DFT results

When Na/1T-PtS2 monolayer (single adatom) is calculated with r2SCAN+rVV10 (remark: this method missed its lab check on metal adatoms; may depend on the cell and k-mesh), the adsorption energy from the free atom (negative if bound) is -1.943 eV.
When a single Pd adatom on Si(111), with one F on each top Si atom is calculated with HSE06+D3(BJ)//r2SCAN+rVV10 (remark: the same calculation in r2SCAN+rVV10 missed its lab check on metal adatoms; the adatom is metastable, as it's lower once it enters or rearranges the surface; it lies within the top layers, so is no ordinary adatom; an idealized termination), the adsorption energy from the free atom (negative if bound) is -3.087 eV.
We ran DFT (PBEsol) on a single Co atom adsorbed on the Mo(110) surface at a biaxial tensile strain of 1.5% (remark: the same calculation in r2SCAN+rVV10 missed its lab check on metal adatoms; functionals disagree on its spin) and found that its adsorption energy from the free atom (negative if bound) is -5.244 eV.
When Co/Pt(111) (single Co adatom, 0.25 ML S) is calculated with DFT (PBEsol) (remark: the same calculation in r2SCAN+rVV10 missed its lab check on metal adatoms; the added element's arrangement is assumed), the adsorption energy from the free atom (negative if bound) is -4.025 eV.
When a single F adatom on bare GaAs(110) is calculated with r2SCAN+rVV10 (remark: not checked against measurements), the adsorption energy from the free atom (negative if bound) is -3.778 eV.
When a single Mn atom adsorbed on the Ag(111) surface at a biaxial tensile strain of 3% is calculated with DFT (PBEsol) (remark: the same calculation in r2SCAN+rVV10 missed its lab check on metal adatoms), the adsorption energy from the free atom (negative if bound) is -2.293 eV.
When a lone Pt adatom on 1.5% biaxially compressed Ta(110) is calculated with RPBE (remark: the same calculation in r2SCAN+rVV10 missed its lab check on metal adatoms), the adsorption energy from the free atom (negative if bound) is -6.537 eV.
When a single Mn atom adsorbed on the Ru(0001) surface at a biaxial tensile strain of 3% is calculated with r2SCAN+rVV10 (remark: this method missed its lab check on metal adatoms; the program warned about an electronic state), the adsorption energy from the free atom (negative if bound) is -3.772 eV.